DFT results

* Ba3CaFe2O9 (P-3m1), Cu substituting for Fe, 1 in 6: DD-PBE0 calculated widest gap near the Fermi level 0.828 eV, calculated gap between filled and empty levels 0.765 eV, net spin moment of the cell 3 μB, largest spin moment on one atom 2.372 μB